First-principles data

Calculations on NbHfC2 (space group P4/nmm, no. 129) (2:2 superlattice) with GGA-PBEsol yield a B_0 of 282 GPa.

Calculations on rock-salt LiF with PET-OMAD-S (machine-learned potential) yield a B_0 of 86 GPa. Measurements on it find a bulk modulus of 67.1 GPa.

With PET-OMAD-S (machine-learned potential), we obtain for TaW2Ti (space group Pmmm) a B_0 of 207 GPa.

Calculations on Ti3Ta3Al2 (space group R32) with PET-OMat-S (machine-learned potential) yield a B_0 of 139 GPa.

Calculations on CaBa3S4 (space group Pm-3m, no. 221) with GGA-PBEsol yield a B_0 of 49 GPa.

Calculations on TiSiC2 (space group P3m1) with PET-OMAD-S (machine-learned potential) yield a B_0 of 180 GPa.

With PET-OMAD-S (machine-learned potential), we obtain for Sn2Ni2ZrHf (space group P-4m2, no. 115) a B_0 of 126 GPa.

With GGA-PBEsol, we obtain for Ru4Sc3Zr (space group Im-3m, no. 229) a B_0 of 170 GPa.

With PET-OMat-S (machine-learned potential), we obtain for MoPdSi2 (space group P4/mmm) a B_0 of 170 GPa.

Calculations on cubic SrF2 with PET-OMAD-S (machine-learned potential) yield a B_0 of 74 GPa. As measured, it has a bulk modulus of 69.1 GPa (isothermal, piston-cylinder compression).

Calculations on chalcopyrite GaLiSe2 with LDA yield a B_0 of 43 GPa.

With GGA-PBEsol, we obtain for fluorite CdF2 a B_0 of 110 GPa. Experiment gives it a bulk modulus of 100.56 GPa (fluorite, 295 K, isothermal, ultrasonic pulse).